At the r2SCAN+rVV10 with HSE06 band edges level, Fm-3m Cs2PbCl6(111) on I41/amd ThSiO4(100) shows a valence-band offset (film minus the substrate) of -0.599 eV and a conduction-band offset (film minus the substrate) of -4.98 eV.

At the r2SCAN+rVV10 with HSE06 band edges level, YOBr on WSi2N4 (remark: this method failed a lab check: barrier for holes) shows a valence-band offset (bottom layer minus the top layer) of 2.38 eV.

According to r2SCAN with HSE06 band edges, Ta3Si on amorphous Al2O3 (remark: a learned potential made the glass; doubtful) has a hole injection barrier of 4.45 eV.

At the r2SCAN+rVV10 level, P63/mmc MoS2(0001) on P-31m SrSb2O6(11-20) shows a separation work of 0.342 J/m^2, a shortest nearest-neighbor distance across the interface of 2.97 Å and an interfacial dipole shift of -0.237 eV.

According to r2SCAN+rVV10 with HSE06 band edges, cubic HfO2 (110)/cubic Mg3P2 (110) has a valence-band offset (film minus the substrate) of -2.71 eV and a conduction-band offset (film minus the substrate) of 0.488 eV.

According to r2SCAN+rVV10, cubic K2SiF6 (111) on hexagonal MoS2 (0001) has a separation work of 0.238 J/m^2, a shortest nearest-neighbor distance across the interface of 3.26 Å and an interfacial dipole shift of -0.281 eV.

According to r2SCAN+rVV10 with HSE06 band edges, trigonal MgBe2N2 (0001)/cubic GaAs (111)B, lattice match 2 has a valence-band offset (film minus the substrate) of -1.54 eV and a conduction-band offset (film minus the substrate) of 2.58 eV.

According to r2SCAN+rVV10, F-43m TbNiSb(100) on Pm-3m BaSnO3(100) has a separation work of 1.91 J/m^2, a shortest nearest-neighbor distance across the interface of 1.89 Å and an interfacial dipole shift of 0.498 eV.

According to r2SCAN+rVV10, tetragonal Sn (100) on rhombohedral TlSbTe2 (01-12) has a shortest nearest-neighbor distance across the interface of 2.98 Å and an interfacial dipole shift of -0.252 eV.

At the r2SCAN+rVV10 with HSE06 band edges level, the face-centered cubic Pd (100)/monoclinic Rb2PaF7 (11-1) interface (remark: this method failed a lab check: a barrier's change between two metals on one substrate) shows an electron injection barrier of 0.562 eV and a hole injection barrier of 5.36 eV.

According to r2SCAN+rVV10, monoclinic Y2S3 (10-1) on orthorhombic Rb2S3 (110) has a separation work of 0.423 J/m^2, a shortest nearest-neighbor distance across the interface of 2.79 Å and an interfacial dipole shift of 1.03 eV.

At the r2SCAN+rVV10 level, 1L-ZrS3/In (101) shows an unrelaxed work of separation W_sep of 0.441 J/m^2, an interfacial spacing of 3.17 Å, a WF of the contact of 3.93 eV and a vacuum level (VL) shift due to the added sheet of 0.785 eV.